Computed values

Within HSE06, intermetallic Mo4Rh [#166] is found to have a mean density of states in a window of roughly ±0.2 eV centred on E_F of 0.805 states/eV per atom.
zirconium tantalum aluminum carbide (ZrTa2AlC2) [#194] was studied in r²SCAN, where its ab-plane electron-phonon resistivity at 300 K equals 14.48 micro-ohm cm, its c-axis ρ_e-ph at 300 K equals 53.71 micro-ohm cm, its EPC constant λ equals 0.290 and its electron mean free path at 300 K equals 10.48 nm.